Calculated properties

Formula; Space group; Case; Theory; Workfunction [eV]
Co2TiGe; Fm-3m; (110) surface; r2SCAN; 4.38